DFT results

transition-state theory on rev-vdW-DF2//r2SCAN+rVV10 predicts that the reaction [C5H7O2]* + Mo(NMe2)4 → NMe2* + [C5H7O2]Mo(NMe2)3* (Mo(NMe2)4 = tetrakis(dimethylamido)molybdenum) at a full inhibitor layer of acetylacetone (enol) (bound by Hacac + OH* → C5H7O2* + H2O; 3.6 per nm²) on a-Al2O3 with an OH site density of 7.2 sites/nm² (supercell area 1.11 nm², p_gas = 10 Pa) (remark: not checked against measurements; a higher saddle may lie on the way; from a constrained structure, not a true saddle; one patch of a glass that a learned potential made; the slab has a lower form; with estimated vibrations) has a log10 of the rate constant from the adsorbed state in s⁻¹ at 250 °C of -11.5.

r²SCAN predicts that substitutional P on the Si sublattice at the Σ5 (310)/[001] STGB in fluorite NiSi2 (X_Si substitutional at the GB, distance to GB plane 0.9 Å, one X atom per 0.92 nm²) (remark: not checked against measurements) has a segregation energy relative to a substitutional site in bulk NiSi2 (negative = favorable segregation) of -0.51 eV.

HSE06 on r2SCAN+rVV10 geometries predicts that an α-In2Se3-type monolayer of In2S3 in its polar form (the polar form is taken with its fourfold metal below and sixfold above, in an applied vertical field D/ε0, positive upward, atoms held fixed, steps are vacuum above minus below, without the applied field's own drop) (remark: not checked against measurements) has a potential step ΔV under a vertical field of -2 V/nm of -3213.3 mV, a potential step ΔV under a vertical field of 0 V/nm of -1691.3 mV and a potential step ΔV under a vertical field of 2 V/nm of -167.2 mV.

HSE06 on r2SCAN geometries gives an In atom (neighbours O at 2.09, 2.14, 2.17, 2.21 and 2.27 Å; nearest metal Ga at 2.97 Å; 2.28 Å from the defect) with the most spin in its sphere at an O vacancy (charge +1; the missing O was bonded to 2 In, 1 Ga and 1 Zn; nearest metals Zn at 2.1 Å, In at 2.2 Å, In at 2.3 Å, Ga at 2.5 Å and In at 3.3 Å) in amorphous multicomponent oxide with In, Ga and Zn cations in a mole ratio of 1:2:1 (remark: not checked against measurements; a learned potential made the glass; this method's Ga and In couplings were 30 to 70% too small in two measured radicals; the isotropic part lacks core polarization; this form is never the stable one in HSE06) a ¹¹⁵In isotropic hyperfine coupling constant of 1623 MHz, a weakest principal hyperfine coupling to the indium-115 nucleus of 1557 MHz, an A_mid(¹¹⁵In) (hyperfine principal value of intermediate magnitude) of 1562 MHz and a ¹¹⁵In A-tensor principal value (largest by absolute value) of 1751 MHz.

B2GP-PLYP-D3(BJ)//ωB97X-D3(BJ) predicts that the gas-phase ion-pair dissociation e⁻ + AlCl3(NH3) → AlCl2(NH3)⁺ + Cl⁻ + e⁻ (remark: not checked against measurements) has an Eth (thermochemical, 0 K) of 7.89 eV.

r2SCAN+rVV10 gives the etch step (*Si)(*SiH)SiF2 → the surface without it + SiF2(g) (SiF2 leaving; once the site has reacted with 1 HF) on Si(110), with one H on each top Si atom (1.25 nm² cell) a Si-Si distance at the transition state (a bond that the reaction breaks, shorter of two) of 2.40 Å, a Si-Si distance at the transition state (a bond that the reaction breaks, longer of two) of 2.93 Å and a transition-state imaginary frequency ν‡ (lower limit) of 238 cm⁻¹.

HSE06 on r2SCAN geometries gives interstitial Pb in a-SiCN:H with 39 at.% H (Fermi level at the middle of the band gap) (remark: not checked against measurements; the glass is a bond-switching model; no lower charge was tried) a charge state with the lowest formation energy of 0.00 e.

optB88-vdW//r2SCAN+rVV10 predicts that the reaction [C6H17N2Si]* + Ru(C6H6)(chd) → [C6H17N2Si]Ru(C6H6)* + chd (Ru(C6H6)(chd) = (benzene)(1,3-cyclohexadiene)ruthenium) at a full inhibitor layer of bis(dimethylamino)dimethylsilane (bound by SiMe2(NMe2)2 → SiC6H17N2* + ½ H2; 1.9 per nm²) on clean Ru(0001) (1.57 nm² supercell) (remark: not checked against measurements) has an energy of the separated products relative to the separated reactants of 2.15 eV.

optB86b-vdW on r2SCAN geometries gives vacancy-assisted nickel migration in cobalt disilicide in Fm-3m, #225 (on the Co sublattice, in a pair with one Co vacancy) (remark: the same calculation in r2SCAN missed its lab check; an upper bound) an Ea for diffusion at constant cv of 2.51 eV.

transition-state theory on r2SCAN+rVV10 gives the reaction Si-O + H2O → Si-OH + H-O of one molecule with one Si-O bond in amorphous SiOCN with 11% H (modelled as Si40O40N18C10H14) (at one 1.66 Å bond picked as typical, with the attacked Si bonded to 2 O, 1 N and 1 C, and the leaving O to 2 Si at an angle of 120° to the bond) (remark: not checked against measurements; the glass is a bond-switching model; the attacked bond doesn't fully break; no tunnelling or back reaction) a common logarithm of the preexponential factor A in s⁻¹ (T = 900 °C, zero-point contribution included) of 11.8.

rev-vdW-DF2 gives MoO2 adsorbed on Si-terminated Mo3Si(110) a nearest-neighbor distance from adsorbate Mo to surface Mo of 2.52 Å, a shortest adsorbate-to-substrate Mo–Si bond distance of 2.57 Å, a shortest adsorbate-to-substrate O–Si bond distance of 1.74 Å and an adsorbate Mo–O bond length of 1.90 Å.

r²SCAN gives Hf-doped InGaZnO4 (R3m, 11.1% of In sites substituted, 1.4×10²¹ cm⁻³) (crystalline, Ga and Zn in distinct layers, ordered neutral dopants, lattice constants fixed at pristine r2SCAN values, dopant site symmetry m, SOC neglected) (remark: the same calculation in HSE06 missed its lab check; another form is close in energy, and other methods may prefer it) a theoretical energy gap change due to doping, between the band edges of host character of 0.036 eV.

transition-state theory on ωB97M-V//r2SCAN+rVV10 predicts that the etch step *HfF4 + HF(g) → *HfF4-F + H (on 1 O) (HF splitting its H-F bond) on fluorinated (-111)-oriented slab of monoclinic HfO2 with 18.3 × 10¹⁴ fluorine atoms per cm² (bonded neighbors of one Hf in the initial state: O (1.96, 1.98, 2.22 Å), F (2.01, 2.05, 2.14, 2.34 Å), lateral cell area 1.31 nm²) (remark: not checked against measurements; the surface is metastable, as it has a lower form) has a log10 of the rate of passing over the activation barrier in s⁻¹ per available site, gas reactant at 1 Torr, 250 °C of -4.0, a log10 of the rate of passing over the activation barrier in s⁻¹ per available site, gas reactant at 1 Torr, 600 °C of -1.5, a log10 of the kinetic constant in s⁻¹ for the adsorbed molecule passing over the barrier at 25 °C of -9.5, a log10 of the kinetic constant in s⁻¹ for the adsorbed molecule passing over the barrier at 250 °C of 0.1 and a log10 of the kinetic constant in s⁻¹ for the adsorbed molecule passing over the barrier at 600 °C of 5.1.

LDA gives wurtzite-type AlN with yttrium substituted on 16.7% of the cation sites (cell relaxed to zero stress, single Al40Y8N48 SQS, all units switched together via the layered hexagonal phase) (remark: not checked against measurements) an energy barrier to polarisation reversal, ΔEb of 192.1 meV per formula unit and an energy difference between the reversed and initial states at fixed dopant positions of 4.8 meV per formula unit.

r²SCAN predicts that an O atom (neighbours Zn at 1.97 Å (which has 4 O), Zn at 2.00 Å (5 O), Ga at 2.03 Å (5 O), In at 2.35 Å (4 O); 3.25 Å from the defect) at an O vacancy holding one H (charge 0; as H on metal; the missing O was bonded to 1 In, 1 Ga and 1 Zn; nearest metals Ga at 1.7 Å, In at 1.8 Å, Zn at 2.1 Å, Ga at 3.5 Å and Zn at 3.6 Å) in amorphous multicomponent oxide with In, Ga and Zn cations in a mole ratio of 1:4:1 (remark: not checked against measurements; a learned potential made the glass; it may ionize in a larger cell; this form is never the stable one in HSE06) has an isotropic component of the ¹⁷O hyperfine tensor of -62.9 MHz, a ¹⁷O HFC tensor principal value of least magnitude of -53.4 MHz, a principal value of A(¹⁷O) with the second-largest magnitude of -53.5 MHz and an oxygen-17 principal hyperfine parameter A of largest magnitude of -81.8 MHz.

a collision-limit estimate on CCSD(T)//PBE0-D3(BJ) gives the gas-phase reaction Ag(hfac)(N2) → Ag(hfac) + N2 (hfac: hexafluoroacetylacetonato) (remark: not checked against measurements; at the collision or kT/h limit) a maximum possible log10 k∞ at 300 °C, k∞ in s⁻¹ of 13.1 and a maximum possible log10 k∞ at 400 °C, k∞ in s⁻¹ of 13.1.

r²SCAN predicts that an O atom (bonded to 2 In and 1 Ga; 3.48 Å from the defect) at interstitial H (charge -1; as a hydroxyl; nearest metals Ga at 2.5 Å, Ga at 2.5 Å, In at 2.5 Å, In at 2.6 Å and In at 2.7 Å) in amorphous In-Ga oxide (In:Ga = 3:1) (remark: such values missed their lab check; a learned potential made the glass; metals trap two of the electrons, and in HSE06 such forms are almost never as stable as charge +1) has a NQCC C_Q for ¹⁷O of 4.60 MHz and an EFG tensor asymmetry of 0.71.

rev-vdW-DF2 gives the SiH3F/Mo(110) adsorption system (remark: this method missed its lab check on binding energies) a harmonic ΔG_ads at 200 °C, 10 Pa of -1.31 eV, a harmonic ΔG_ads at 300 °C, 10 Pa of -1.06 eV and a harmonic ΔG_ads at 400 °C, 10 Pa of -0.81 eV.

transition-state theory on ωB97M-V//r2SCAN+rVV10 with a CCSD(T) cluster correction predicts that the reaction O-H* + O-SiH3* → (O)2SiH2* + H2 (later ligand exchange; following O-H* + SiH3(NiPr2) → O-SiH3* + HNiPr2; the grafted Si is bonded to one O of the surface) on amorphous SiO2 with 4.1 OH per nm² (1.45 nm² cell) (remark: r2SCAN+rVV10 missed its lab check on barriers; one patch of a glass that a learned potential made) has a log₁₀ of the first-order rate constant for barrier crossing at 100 °C, in s⁻¹ of -7.2, a log₁₀ of the first-order rate constant for barrier crossing at 200 °C, in s⁻¹ of -3.4, a log₁₀ of the first-order rate constant for barrier crossing at 300 °C, in s⁻¹ of -0.9 and a log₁₀ of the first-order rate constant for barrier crossing at 400 °C, in s⁻¹ of 0.8.

r2SCAN-D4//ωB97X-D3(BJ) predicts that gaseous IrH2F2⁻ (singlet, anion of: difluorodihydridoiridium) has an electronic energy difference (triplet minus singlet) of 0.24 eV.

ωB97X-D3(BJ) gives gaseous Cu(OEt) (name: ethoxocopper) a Hirshfeld charge of the copper atom of 0.44 e and a Hirshfeld charge on the ethoxy ligand of -0.44 e.

CCSD(T)//ωB97X-D3(BJ) predicts that gaseous CH2SiMe3 (name: trimethylsilylmethyl radical) has an adiabatic electron affinity EA_ad of 0.91 eV.

r2SCAN+rVV10 gives the reaction Zr* + 4 F* + 4 SiCl4(g) → Zr vacancy + ZrCl4(g) + 4 SiFCl3(g) at a top Zr atom (originally bonded to already come out onto the surface, 6.4 Å from its site, and has 6 F) on fluorinated (-111)-oriented slab of monoclinic ZrO2 with 18.0 × 10¹⁴ fluorine atoms per cm² (1.33 nm² cell of a rebuilt version of the surface) (remark: this method missed its lab check on which materials etch; the surface has many rebuilt forms, and lower ones may exist; the surface is metastable, as it has a lower form) an overall reaction energy, normalised to the number of atoms removed of 1.14 eV.

r²SCAN predicts that interstitial fluorine in 3C-silicon carbide in F-43m, #216 (net charge +1 e) (remark: rough, as an atom is too loosely held to be harmonic) has a spring constant for stretching between fluorine and the closest carbon atom of 8.6 eV/Å², a spring constant for stretching between fluorine and the closest silicon atom of 17.7 eV/Å², a F–C stretching force constant for the 2nd nearest C atom of 6.9 eV/Å² and a radial force constant kr between F and each of the 2nd to 3rd closest neighbouring Si atoms of 3.3 eV/Å².

scalar-relativistic CCSD(T) gives the hydrogen–lanthanum neutral-atom pair in isolation (most stable electronic state found, E = 0 for the dissociated atoms) (remark: not checked against measurements; less sure, as one determinant describes the pair poorly) an interaction potential at an internuclear distance of 0.1 Å of 3817.4 eV and an interaction potential at an internuclear distance of 0.125 Å of 2651.1 eV.

HSE06 at r2SCAN's lattice gives a phosphorus atom occupying a silicon lattice site in sinoite (disilicon dinitride oxide) (C1 geometry, q = +1) a length of the defect's P-O bond of 1.558 Å.

ωB97M-V//ωB97X-D3(BJ) predicts that the gas-phase ion-pair dissociation e⁻ + GaClBr → GaBr⁺ + Cl⁻ + e⁻ (remark: not checked against measurements) has an Eth (thermochemical, 0 K) of 8.05 eV.

RPBE predicts that the Cu vacancy on Al-terminated D513 Cu2Al3(0001) (topmost atoms moved to the most favorable positions found, as-cut periodicity retained) (remark: not checked against measurements; its lowest form is Al vacancy plus Al on Cu's site; this form of the face wouldn't be stable in equilibrium) has an E_f^eff at 300 °C (relative to stoichiometric bulk) of 0.54 eV.

HSE06 on r2SCAN geometries predicts that an O atom (bonded to 1 In, 1 Ga and 1 Zn; 2.65 Å from the defect) at interstitial H (charge -1; as H on metal; nearest metals Ga at 1.8 Å, In at 2.0 Å, Zn at 2.3 Å, Ga at 2.9 Å and In at 3.2 Å) in InGaZnO4 in the amorphous state (remark: such values missed their lab check; a learned potential made the glass; usually not the lowest form at this charge; includes a lasting rearrangement of the glass) has a NQCC C_Q for ¹⁷O of 5.68 MHz.

r2SCAN+rVV10 gives wurtzite GaN co-doped with Ca (8.33% of cation sites) and Zr (8.33% of cation sites) (zero stress, one Ga40Ca4Zr4N48 special quasirandom structure (SQS)) (remark: not checked against measurements) an electromechanical coupling factor kt² of 3.8 %.

HSE06-D3(BJ)//r2SCAN+rVV10 predicts that the reaction OH* + EtSH → SEt* + H2O (surface group's replacement) on wurtzite-phase ZnO(0001) ALD starting surface with 5.6 bridging hydroxyls (OH) per nm² (1.08 nm² surface cell) (remark: not checked against measurements; the polar slab has an unscreened field; the product isn't quite the equation's) has an overall reaction energy, from separated reactants to separated products of -0.91 eV, an energy of the adsorbed products relative to the separated reactants, before desorption of -1.97 eV and an energy required to desorb the gaseous product of 1.06 eV.

r²SCAN gives FeB-type zirconium monosilicide (r2SCAN-relaxed structure, b < c < a) an areal ballistic conductance for transport normal to the (111) plane of 0.244 ×10¹⁵ S/m².